Calculations on an O atom (bonded to 3 In and 1 Ga at 1.98 to 2.19 Å) in amorphous In-Ga oxide (In:Ga = 2:1) (defect-free, quenched sample 5) with r²SCAN (remark: such values missed their lab check; a learned potential made the glass) yield a nuclear quadrupole coupling constant C_Q of ¹⁷O of -2.15 MHz and an EFG tensor asymmetry of 0.04.

With ωB97M-V/SMD//B3LYP-D4, we obtain for H₃PO₄-aided aqueous hydrolysis of Si-O in Si(C₆H₅)(OH)₂-OSiH₃, a cluster model of a low-κ film or a silane monolayer (plus 3 explicit H2O, etchant conc. 1 M, proceeding associatively) (remark: this method missed its lab check) a gas-phase electronic contribution to ΔG‡ at 25 °C of -47.5 kJ mol⁻¹, a continuum solvation contribution to ΔG‡ at 25 °C of 57.5 kJ mol⁻¹, a contribution of the zero-point energy change to the free energy of activation at 25 °C of 12.8 kJ mol⁻¹, a thermal correction to ΔH‡ at 25 °C (ZPE not included) of -5.6 kJ mol⁻¹ and a -TΔS term in the Gibbs free energy barrier at 25 °C of 70.6 kJ mol⁻¹.

Calculations on Cl substituting for Se adjacent to N substituting for Se (Cl_Se–N_Se) in zincblende ZnSe (charge 0, atom: Zn with 1 N at 1.92 Å and 2 Se at 2.47 Å, 1.9 Å from the defect) with HSE06 ΔSCF on r2SCAN geometries (remark: such values missed their lab check, which had only other elements) yield a Zn 2p BE shift vs. pristine crystal of 0.06 eV.

Calculations on a Ti atom (in Cl3Ti; bonded to 3 Cl, and to 2 O of the surface) of the adsorbed product of the step O-H* + TiCl4 → O-TiCl3* + HCl on hydroxylated wurtzite ZnO(101̄0) with 3.0 on-top OH, 3.0 μ-OH and 3.0 H₂O per square nanometre (at a coverage of 0.75/nm²) with PBEsol ΔSCF on r2SCAN+rVV10 geometries (remark: not checked against measurements; the product may have lower forms; less sure, as electrons probably drifted into a level that the hole pulls down; less sure for a transition metal in a compound) yield a Ti 2p3/2 core-level shift with respect to Ti bound to 4 Cl atoms in gaseous TiCl₄ of -3.18 eV.

Calculations on diffusion of the interstitial O along the (103)[010] symmetric tilt grain boundary in C11b MoSi2 with r²SCAN (remark: not checked against measurements) yield a diffusion barrier along [010] of 0.65 eV, a diffusion barrier along [3̄01] of 1.94 eV, a lowest activation energy for migration along the boundary minus that in the bulk of -0.21 eV and a migration barrier in the easiest direction minus the bulk's, plus the segregation energy of -1.47 eV.

Calculations on the reaction B-N + HBr → B-Br + H-N of one molecule with one B-N bond in amorphous SiBCN containing 8 atomic percent hydrogen (modeled as Si₂₈B₂₄N₅₄C₈H₁₀) (one site selected for a low TS, d(B–N) = 1.46 Å, neighbors: 2 N + 1 C (attacked B), 1 B + 2 Si (leaving N), angles to the bond at N = 109°, 114°) with r2SCAN+rVV10 (remark: the glass is a bond-switching model; this glass's gap and easiest reactions may be those of defects; the molecule falls apart with no barrier; the attacked bond doesn't fully break) yield a zero-point energy correction to the reaction energy (relative to the free gas and the empty glass) of 0.16 eV.

Calculations on La substituting for B (La_B) in c-BP with DD-RSH-CAM (remark: not converged with the cell's size; unreliable, as a larger cell changes the relaxation energy greatly) yield a Franck–Condon relaxation energy on electron trapping by the +1 charge state of 0.16 eV.

With r²SCAN, we obtain for an O atom (bonded to 1 Ga and 2 Zn; 3.23 Å from the defect) at an O vacancy (charge 0; the missing O was bonded to 1 Ga and 2 Zn; nearest metals Ga at 1.5 Å, Zn at 1.6 Å, Zn at 1.8 Å, Zn at 2.9 Å and Zn at 3.8 Å) in amorphous Ga-Zn oxide (Ga:Zn = 1:1) (remark: such values missed their lab check; a learned potential made the glass) a nuclear quadrupole coupling constant C_Q of ¹⁷O of 3.91 MHz and an EFG tensor asymmetry of 0.48.

Calculations on the fifth intermediate in the aqueous cleavage of the Si-O bond of SiF3-OAl(OH)3⁻ (a cluster model of a silicate of Al) by water (3 further explicit waters, in pure water, associative path; at this point: adduct) with ωB97M-V/SMD//B3LYP-D4 yield a Wiberg bond index (WBI) for the Si-O bond to the departing group of 0.38, a q_IAO(central Si) of 1.95 e and a leaving-oxygen IAO charge of -0.86 e.

Calculations on the reaction Mg-O + NH3 → Mg-NH2 + H-O of one molecule with one Mg-O bond in vitreous CaMgSi₂O₆ (at one 2.1 Å bond picked for a low transition state, with the attacked Mg bonded to 5 O, and the leaving O to 1 Si, 2 Mg and 1 Ca at angles of 94°, 96° and 163° to the bond, at the transition state) with r2SCAN+rVV10 (remark: a learned potential made the glass; other bonds change too) yield a Bader effective charge of the Mg being attacked of 1.68 e, a net Bader charge on the departing O of -1.53 e, a net Bader charge on the reacting molecule's N of -1.54 e and a Bader charge of the transferred hydrogen of 0.59 e.

Calculations on the dication [Fe(C₃H₄N₂)₂(H₂O)₄]²⁺ in water (octahedral, quintet, ligand bound by 2 ring N, protonated at ring N ×2; ligand, in any protonation state: pyrazole) with B3LYP-D4/C-PCM with no outer waters yield a highest harmonic frequency of 3832 cm-1.

With RPBE, we obtain for C diffusion along the Σ5 (001) twist grain boundary in fcc Ir (remark: the same calculation in r2SCAN missed its lab check) a solute segregation energy from the preferred site in bulk iridium (negative for binding) of -1.03 eV.

Calculations on a Ga atom (bonded to 4 O; 2.86 Å from the defect) at interstitial H (charge -1; as H on metal; nearest metals In at 1.8 Å, In at 2.2 Å, Ga at 2.7 Å, Zn at 2.8 Å and Ga at 2.9 Å) in In-Ga-Zn oxide (amorphous, 2:1:2 metal atomic ratio) with r²SCAN (remark: not checked against measurements; a learned potential made the glass; usually not the lowest form at this charge; without the cell's charged background, about 0.2 eV higher per unit of positive charge; with the core hole its sign may differ) yield a Ga 1s binding energy shift without final-state effects, relative to the Ga average in the defect-free film of 0.27 eV and a ΔE_B(Ga 1s, initial state) with respect to the same site in the defect-free cell of -0.06 eV.

Calculations on a Zn atom (bonded to 4 O and 1 H; to 5 O without the defect; 1.76 Å from the defect) at an O vacancy holding one H (charge +1; as H on metal; the missing O was bonded to 1 In, 2 Ga and 1 Zn; nearest metals Ga at 1.8 Å, Zn at 2.1 Å, Ga at 2.3 Å, In at 2.4 Å and Ga at 3.5 Å) in amorphous In-Ga-Zn oxide (In:Ga:Zn = 1:4:1) with r²SCAN (remark: such values missed their lab check; a learned potential made the glass) yield a QCC C_Q for Zn-67 of 21.5 MHz and an EFG tensor asymmetry of 0.37.

With binary-encounter-Bethe (BEB) theory on G0W0 levels//ωB97X-D3(BJ), we obtain for gaseous W(OH)2 (name: dihydroxotungsten) (remark: not checked against measurements; a ground state's spin is unsure) an electron-impact TICS at 50 eV of 10.5 Å², an electron-impact TICS at 70 eV of 10.9 Å², an electron-impact TICS at 100 eV of 10.5 Å², an electron-impact TICS at 200 eV of 8.38 Å², an electron-impact TICS at 500 eV of 4.99 Å² and an electron-impact TICS at 1000 eV of 3.05 Å².

Calculations on one impact of a neutral 15 eV He atom on uncovered W(100) substrate (incidence along the surface normal, impact parameters of 1.86 Å and 1.91 Å with respect to two first-layer W atoms, surface temperature 0 K, depth counted downward from the top host atom) with r2SCAN molecular dynamics (remark: one trajectory, not a mean) yield a slab KE at t = 0.5 fs of 0.00 eV, a slab KE at t = 2.9 fs of 0.00 eV, a slab KE at t = 5.4 fs of 0.00 eV, a slab KE at t = 7.8 fs of 0.00 eV, a slab KE at t = 10.4 fs of 0.00 eV and a slab KE at t = 13.2 fs of 0.02 eV.

Calculations on strontium- and zirconium-codoped wurtzite AlN, with 12.5% and 12.5% of cation sites occupied, respectively (zero pressure, single Al₃₆Sr₆Zr₆N₄₈ SQS realization, uniform (no nucleation or domain walls) switching through the layered hexagonal structure) with r2SCAN+rVV10 yield a V_TS per cation of 23.12 Å3, a saddle-point c/a ratio of 1.242 and a theoretical energy gap (at the transition state) of 2.08 eV.

With PBEsol, we obtain for polar orthorhombic (Pca21) Hf0.5Zr0.5O2 with Sc on 9.38% of the cation sites and P on 9.38% of the cation sites (stress-free, one quasi-random Hf13Zr13Sc3P3O64 cell) a mean static dielectric constant at fixed strain of 25.6, an ε_11^S (static, a = long axis) of 20.9, a clamped static relative permittivity along b of 27.1 and a static dielectric constant along the polar c axis at fixed strain of 28.8.

With HISS + transition-state theory with r2SCAN prefactors, we obtain for interstitial H in amorphous Sn-Zn oxide (Sn:Zn = 1:1) (155-atom sample no. 5) (remark: a learned potential made the glass; the activation energy is too high, to judge by measurements on In-Ga-Zn oxides) an activation energy for defect diffusion (charge +1, 100–400 °C) of 1.25 eV and a log10 of the diffusion pre-exponential factor D_0 in cm²/s, charge state +1, 100 to 400 °C of -1.4.

With RPBE, we obtain for N in an interstitial position adjacent to an Al vacancy (Nᵢ–V_Al) in Al₂Y [Fd3̄m, No. 227] (remark: not checked against measurements) a defect formation energy relative to the lowest-energy N site at the Al-rich limit where a native defect becomes spontaneous of 2.02 eV, a defect formation energy relative to the lowest-energy N site at the Y-rich limit where a native defect becomes spontaneous of 0.86 eV and a formation energy above that of the most favorable N site, for chemical potentials at the middle of their allowed range of 1.44 eV.

With optB86b-vdW on r2SCAN geometries, we obtain for Rhᵢ migration in Mo₃Si [Pm3̄n, No. 223] (remark: not checked against measurements) a barrier to long-range 3D migration of 0.92 eV and a solution energy at the highest saddle point, relative to bulk Rh of 6.64 eV.

Calculations on wurtzite Zn0.67Mg0.33O with La on 4.17% of the cation sites and compensating vacancies on 2.08% of the cation sites (stress-free, one quasi-random Zn29Mg16La2O48 cell, single domain) with LDA (remark: the same calculation in r2SCAN+rVV10 missed its lab check) yield a piezoelectric coefficient d33 of 18.5 pm/V, a piezoelectric coefficient d31 of -7.9 pm/V, a piezoelectric coefficient d15 of -11.6 pm/V and a thin-film piezoelectric coefficient d33,f along c, substrate-clamped of 9.69 pm/V.

Calculations on HF-induced splitting of Sn(OH)F₂-OSn(OH)₃ (SnO₂ model cluster) at its Sn–O bond with H₃O⁺ as co-reactant under aqueous conditions (3 more waters included explicitly, 1 mol dm⁻³ etchant with its components already associated, metal first takes up the new ligand) with LC-ωPBE-D3(BJ)/SMD//B3LYP-D4 (remark: this method missed its lab check; the vibrations don't confirm a saddle; includes the metal's uptake of water; the metal may hold too few waters; forms with a further bridge, which can be much lower, were left out) yield a first transition-state free energy with respect to infinitely separated reactants (tin–fluorine bond formation and hydrogen transfer, 25 °C) of -107.0 kJ mol⁻¹.

With r²SCAN, we obtain for N substituting for O adjacent to H in an interstitial position (N_O–Hᵢ) in α-quartz GeO₂ (charge 0, C1 symmetry, local vibrational mode: the 2nd highest of 3, a bend or wag of H across its bond to N) a harmonic vibrational frequency of 1221 cm-1 and a harmonic wavenumber after ¹⁴N → ¹⁵N isotopic substitution at the defect N atom of 1215 cm-1.